{"compound": "Bi₂SrTe₄", "space_group": "R3̄m, No. 166", "method": "r2SCAN+rVV10", "electron effective mass for density of states calculations [m0]": 0.24, "electron effective density of states (Nc) at 300 K [cm⁻³]": 3e+18, "energy difference between the first and second conduction bands [eV]": 0.30, "hole effective mass m_h* [m0]": 0.67, "valence band DOS mass [m0]": 0.81, "VB effective density of states at 300 K [cm⁻³]": 1.8e+19}
{"compound": "AgAuC₄N₄", "space_group": "P2/c, No. 13", "method": "r2SCAN meta-GGA", "number of electrons in occupied 4d states per Ag atom": 9.8, "mean energy of the filled silver 4d states measured from the valence band edge [eV]": -1.05, "number of electrons in occupied 5d states per Au atom": 9.0, "mean energy of the filled gold 5d states measured from the valence band edge [eV]": -5.63, "number of electrons in occupied 2p states per C atom": 2.6, "mean energy of the filled carbon 2p states measured from the valence band edge [eV]": -3.97}
{"compound": "C₄H₂N₄S₄", "space_group": "C2/c, No. 15", "method": "r2SCAN+rVV10 shifted to the HSE06 gap", "energy at which direct absorption first reaches 1 per micrometre [eV]": 4.35, "calculated offset of the absorption onset above the band gap [eV]": 0.02, "energy at which direct absorption first reaches 10 per micrometre [eV]": 4.73, "α_direct at λ = 589 nm [per μm]": 0.00, "ideal solar cell efficiency η (thickness L = 0.5 μm, direct absorption) [%]": 0.0}
{"compound": "Cs₆H₂ClF₃", "space_group": "C2/m, No. 12", "method": "r2SCAN+rVV10", "number of electrons in occupied 5p states per Cs atom": 5.9, "mean energy of the filled cesium 5p states measured from the valence band edge [eV]": -7.97, "number of electrons in occupied 1s states per H atom": 1.6, "mean energy of the filled hydrogen 1s states measured from the valence band edge [eV]": -0.09, "number of electrons in occupied 3p states per Cl atom": 5.8, "mean energy of the filled chlorine 3p states measured from the valence band edge [eV]": -2.49}